DFT results

compound & symmetry & system & functional & remark & result \\
\hline
gaseous POBr3⁺ & - & doublet, cation of: tribromooxophosphorus & ωB97X-D3(BJ) & - & largest bromine–phosphorus–oxygen bond angle 114 degrees \\
cubic Ta & Im$\bar{3}$m & freestanding 0.44-nm-diameter nanowire oriented along the [110] direction, 4 atoms per repeat, 300 K, current along the wire & RPBE on rescaled r2SCAN geometries & not checked against measurements; run without spin, though it may be magnetic & ballistic conductance at -0.2 eV relative to the Fermi level 3.91 G₀; ballistic conductance at -0.1 eV relative to the Fermi level 3.99 G₀; ballistic conductance at +0.1 eV relative to the Fermi level 3.79 G₀; ballistic conductance at +0.2 eV relative to the Fermi level 3.93 G₀ \\
O vacancy near the amorphous HfO$_{2}$/amorphous SiO$_{2}$ interface & - & 2.7 Å into the amorphous HfO2 from interface 1, at a site bonded to 3 Hf & HSE06 & one site in one model; includes a wider rearrangement of the stack; not converged with the cell's size; a lower structure may be missing; this method missed its lab check & defect level (+2/+1) above E$_{V}$ of a-HfO$_{2}$ 4.07 eV; thermodynamic transition level (+2/+1), energy below the conduction band minimum of amorphous HfO$_{2}$ 1.48 eV; defect level (+2/+1) above E$_{V}$ of a-SiO$_{2}$ 4.86 eV; thermodynamic transition level (+2/+1), energy below the conduction band minimum of amorphous SiO$_{2}$ 2.61 eV \\
amorphous In-Ga-Zn-O (In:Ga:Zn = 4:2:3) & - & O atom (bonded to 2 In and 1 Zn; 3.66 Å from the defect) at an O vacancy (charge +2; the missing O was bonded to 3 In and 1 Ga; nearest metals In at 2.0 Å, In at 2.4 Å, In at 2.7 Å, Ga at 2.9 Å and In at 3.2 Å) & HSE06 on r2SCAN geometries & such values missed their lab check; a learned potential made the glass & C_Q(¹⁷O) 4.72 MHz \\
amorphous In-Ga-Zn-O (In:Ga:Zn = 2:1:1) & - & Ga atom (bonded to 4 O; 3.54 Å from the defect) at an O vacancy (charge +2; the missing O was bonded to 2 In and 2 Zn; nearest metals Zn at 1.8 Å, Zn at 2.1 Å, In at 2.3 Å, In at 2.7 Å and Ga at 3.3 Å) & r2SCAN & such values missed their lab check; a learned potential made the glass; includes a lasting rearrangement of the glass & nuclear quadrupole coupling constant C_Q of ⁷¹Ga 9.7 MHz; electric-field-gradient (EFG) asymmetry η 0.26 \\
Mg & Im-3m & r2SCAN structure & r2SCAN + Boltzmann transport with a constant mean free path & not checked against measurements; the lattice has imaginary phonons at 295 K in one or more functionals & transverse orbital magnetoresistance Δρ/ρ at Bλ = 100 T nm (averaged over three axes) 1.2 %; transverse orbital magnetoresistance Δρ/ρ at Bλ = 1000 T nm (averaged over three axes) 37 %; longitudinal orbital magnetoresistance Δρ/ρ at Bℓ = 100 T nm, averaged over three axes 0.84 %; longitudinal orbital magnetoresistance Δρ/ρ at Bℓ = 1000 T nm, averaged over three axes 23 % \\
the gas-phase dissociation RhMe(CO)4⁻ → Rh(CO)4⁻ + CH3 & - & - & ωB97M-V//ωB97X-D3(BJ) & not checked against measurements; the ion is at best metastable & energy change on dissociation at 0 K -0.05 eV \\
dissociative electron attachment to gas-phase CoOCl$_{2}$ yielding CoOCl⁻ + Cl & - & - & CCSD(T)//ωB97X-D3(BJ) & not checked against measurements; some of this molecule's thresholds have a large triples correction & reaction threshold energy from thermochemistry at 0 K -0.94 eV \\
amorphous InGaZnO$_{4}$ with 6.9×10¹⁴ OH/cm² & - & reaction O-[C3H9Si]* + MoO2Cl2 → O-MoO2Cl* + [C3H9Si]Cl at a full inhibitor layer of (dimethylamino)trimethylsilane (bound by SiMe3(NMe2) + H* → SiC3H9* + C2H7N; 3.4 per nm²), 1.16 nm² cell, gas at 10 Pa & transition-state theory on r2SCAN+rVV10 & not checked against measurements; one patch of a glass that a learned potential made; the slab has a lower form; with estimated vibrations & Arrhenius E$_{a}$ of the reaction from the adsorbed state at 400 °C 2.02 eV; log10 of the prefactor of the reaction from the adsorbed state in s⁻¹ at 400 °C 10.3; log10(k/s⁻¹) from the adsorbed state at 400 °C -4.8; log10 of the reverse rate constant in s⁻¹ at 400 °C 10.0; log10 of the reaction probability at 400 °C -19.9 \\
sapphire (Al$_{2}$O$_{3}$) & - & Ge$_{\mathrm{Al}}$–H$_{\mathrm{i}}$ pair, charge 0, C3 symmetry, local vibrational mode: the 2nd highest of 2, a bend or wag of H across its bond to Ge, 2-fold degenerate & RPBE at r2SCAN's lattice & - & harmonic frequency 1217 cm-1 \\
amorphous phase of SiO$_{2}$ & - & reaction Si-O + CH3OH → Si-OCH3 + H-O of one molecule with one Si-O bond, at one 1.62 Å bond picked as typical, with the attacked Si bonded to 4 O, and the leaving O to 2 Si at an angle of 142° to the bond & r2SCAN+rVV10 & not checked against measurements; a learned potential made the glass & encounter complex energy relative to the infinitely separated molecule and glass -0.58 eV \\
cubic Si & Fd$\bar{3}$m & Cu interstitial at the 90° Shockley partial dislocation, Burgers vector 1/6⟨112⟩, line along ⟨110⟩, glide plane (111), core structure: glide set, with the single-period reconstruction, one defect per 15.4 Å of line & r2SCAN & - & nearest-neighbour distance of Cu in the bulk, charge state +1 2.42 angstrom; Löwdin charge of Cu in the bulk, charge state +1 0.88 e \\
TiO$_{2}$:Al (rutile, 2 Al_Ti + 1 V_O in 8 f.u.) & - & lowest arrangement found, (101) film strained 50% of the way to the lattice of RuO2, space group P1, the ideal rutile cell's axes, single domain at 0 K and fixed strain & PBEsol & the same calculation in r2SCAN+rVV10 missed its lab check; undoped rutile TiO2 comes out much too soft & average static dielectric constant 45.4; out-of-plane static dielectric constant 67.0; zero-frequency relative permittivity along a 30.1; static κ along the b axis 29.3; static permittivity ε$_{c}$ 76.8 \\
defect complex V_O + 2 F near the heterointerface of an amorphous HfO$_{2}$ film on amorphous InGaZn$_{4}$O$_{7}$ & - & 2.7 Å into the amorphous InGaZn4O7 from interface 1 & HISS & one site in one model; includes a wider rearrangement of the stack; a lower structure may be missing; not checked against measurements & DFT reaction energy of passivation against F$_{2}$ molecules, E$_{F}$ at mid-gap in amorphous InGaZn$_{4}$O$_{7}$ (negative values exothermic) -5.55 eV; E$_{pass}$ for passivation with 2 HF molecules and H$_{2}$ evolution, negative if exothermic, E$_{F}$ = midgap of amorphous InGaZn$_{4}$O$_{7}$ 0.53 eV \\
(0001) surface of ruthenium carrying 4.0 Cl per nm² on the terrace & - & etch step *RuCl3 + *Cl → RuCl4(g) (the Ru is an adatom, and takes Cl from the terrace), 1.01 nm² cell & rev-vdW-DF2//r2SCAN+rVV10 & not checked against measurements; a lower path may exist; a structure isn't fully relaxed; the open-shell product is less sure; the saddle may be that of another motion & overall activation barrier including product desorption (maximum energy increase from any state to a subsequent one) 6.05 eV \\
c-BN & - & Fe$_{\mathrm{B}}$ defect, charge +1, no free-carrier scattering, 1e20 defects/cm³ & r2SCAN + T-matrix and Boltzmann transport & this method missed its lab check on dopants that give free carriers; the defect's scattering is probably a little low & average inverse phonon lifetime due to defects at 3 THz 0.48 ns⁻¹; average inverse phonon lifetime due to defects at 4 THz 2.0 ns⁻¹; average inverse phonon lifetime due to defects at 6 THz 32 ns⁻¹; average inverse phonon lifetime due to defects at 8 THz 550 ns⁻¹; average inverse phonon lifetime due to defects at 12 THz 84 ns⁻¹; average inverse phonon lifetime due to defects at 16 THz 93 ns⁻¹ \\